DFT results

crystal; space group; method; result
Zr3NiBi; P21/m; r²SCAN; "reflectance dip wavelength 420 nm; dip reflectance 45 %"
Ca1 Cs1 F1 H2; #123; HSE06; calculated bandgap energy 4.20 eV
F6 Fr1 In1 Mn1; #74; r2SCAN+U; total magnetic moment per atom 0.00 μB per atom
Cu1 La2 Rh4 Sb3; #115; r²SCAN; "number of 5d electrons per lanthanum atom in filled states 2.1; La 5d-band center vs. E_F (occupied states) -2.51 eV; number of 4f electrons per lanthanum atom in filled states 0.2; La 4f-band center vs. E_F (occupied states) -1.81 eV; number of 4d electrons per rhodium atom in filled states 8.5; Rh 4d-band center vs. E_F (occupied states) -2.59 eV"
Ir5 Sc6 Sn1; #71; r²SCAN; "Sc-3d N(E_F) per eV per Sc atom 0.16; Ir-5d N(E_F) per eV per Ir atom 0.55; Sn-5s N(E_F) per eV per Sn atom 0.10; Sn-5p N(E_F) per eV per Sn atom 0.27"
Ga5 Pt2 Y4; #10; r²SCAN; "d_NN(Pt–Ga) 2.66 Å; smallest gallium–gallium separation d_min 2.70 Å; d_NN(Y–Pt) 2.85 Å"
Ca2NpN3; C2/m; r²SCAN; formation energy -1.47 eV atom⁻¹
C9H12O5; #2; r2SCAN+rVV10; "mean Bader atomic volume of carbon 7.1 Å3; mean Bader atomic volume of hydrogen 5.8 Å3; mean Bader atomic volume of oxygen 15.4 Å3"